{"compound": "Ag", "space_group": "Fm-3m", "system": "in shear on (111) along [-1-12], other stresses relaxed", "method": "RPBE", "true (Cauchy) shear stress when sheared by 1.4% [GPa]": 0.23, "true (Cauchy) shear stress when sheared by 3.5% [GPa]": 0.63, "true (Cauchy) shear stress when sheared by 7% [GPa]": 1.39, "true (Cauchy) shear stress when sheared by 10.5% [GPa]": 2.19}